compound	case	method	remark	C_Q (e²qQ/h) of ²H [MHz]	electric field gradient asymmetry parameter
InGaZnO4 (amorphous)	H atom (of a hydroxyl; nearest O at 0.969 and 2.47 Å; its O has Zn at 2.08 Å (which has 4 O), In at 2.22 Å (6 O), Zn at 2.26 Å (5 O)) at interstitial H (charge -1; as a hydroxyl; nearest metals Zn at 2.4 Å, Zn at 2.5 Å, In at 2.6 Å, Zn at 3.0 Å and Ga at 3.4 Å)	DFT-r2SCAN	such values missed their lab check, which had only other elements; a learned potential made the glass; metals trap two of the electrons, and in HSE06 such forms are almost never as stable as charge +1	0.296	0.04